DFT results

crystal; space group; case; theory; remark; result; measured
pyrochlore Cd2Ta2O7; -; neutral cadmium vacancy defect (Vac_Cd), 44-atom supercell, elemental reference states; DFT (PBE); -; formation energy 4.96 eV; -
monoclinic ZnWO4; -; (0 0 1) facet, d_slab = 10.0 Å; HSE06@PBE; -; ionization potential 9.02 eV; -
HfZrS2Te2; -; sheet; r2SCAN meta-GGA; -; work function 5.06 eV; -
Sn3Ge5; #156; neutral tin vacancy defect (Vac_Sn) (next to 4 Sn), periodic cell with 32 atoms; BLYP; -; computed ε(lowest unoccupied) − ε(highest occupied) 0.000 eV; -
Ta2O5; #59; -; DFT (PBE); doubtful: it includes the strain energy of another functional's geometry; enthalpy of formation -2.85 eV per atom; Ta2O5 (phase not stated): formation enthalpy -2090 kJ/mol (298 K)
Ti2TaNi6Pt3; #25; -; DFT (PBEsol); -; density of electronic states g(E) within roughly 0.4 eV on either side of the Fermi level 0.574 states/eV per atom; -
InGaS2; #164; sheet, 1 layer thick; r2SCAN+D3(BJ); -; hole effective mass m_h* harmonically averaged over directions 3.501 mₑ; -
FeSe; P4/nmm; sheet, 1 layer; vdW-DF-C09; doubtful; computed E_gap 0.00 eV; -
In4P3Sb; #121; neutral phosphorus vacancy defect (Vac_P) (site 2 of 2), periodic cell with 32 atoms; PBE+D3(BJ); doubtful; "cell spin magnetic moment 0.331 Bohr magnetons; largest local spin magnetic moment μ_spin 0.066 Bohr magnetons"; -
Mg4SSe3; P-6m2; (11-20) surface, 11.1 Å film; DFT (PBEsol); -; EA 3.19 eV; -
MoReS4; #12; sheet, 1 layer thick; r2SCAN meta-GGA; -; density of electronic states g(E) within roughly 0.2 eV on either side of the Fermi level 0.479 states/eV per atom; -
TiTaRu2; #123; (1 1 0) facet, d_slab = 6.5 Å; DFT (PBEsol); -; density of electronic states g(E) within roughly 0.2 eV on either side of the Fermi level 0.783 states/eV per atom; -